r2SCAN on HSE06 geometries run on InGaZnO4 (P2/m), Se on O's site, Ga and Zn ordered in rows, charge +1, spin 1/2, on the O site with 2 Ga and 2 Zn at a mean 2.03 Å, about Cs symmetry, nucleus: Zn with 4 O at 1.90 to 2.03 Å and 1 Se at 2.51 Å, 2.51 Å from the atom with the most spin (remark: this charge is never the stable one; the isotropic part lacks core polarization) finished: ⁶⁷Zn isotropic hyperfine interaction A_iso = -23.1 MHz, ⁶⁷Zn anisotropic hyperfine constant b (A∥ = a + 2b) = 6.17 MHz
DD-PBE0 on HSE06 geometries run on wurtzite ZnO, In–vacancy defect pair (In_Zn–V_Zn), charge 0, spin 1/2, about C1 symmetry, nucleus: Zn with 4 O at 1.94 to 2.00 Å, 2.0 Å from the atom with the most spin (remark: the isotropic part lacks core polarization) finished: ⁶⁷Zn isotropic hyperfine interaction A_iso = -19.0 MHz, ⁶⁷Zn anisotropic hyperfine constant b (A∥ = a + 2b) = -1.82 MHz